Computed values

compound, space group, theory, remark, result
Rb2TiO3 (rubidium metatitanate), "Cmce, orthorhombic", hybrid DFT (HSE06), -, low-frequency dielectric constant 9
BiCdO2Br, I4mm, r2SCAN+D4, without LO-TO splitting, highest Γ-point phonon frequency 484 cm-1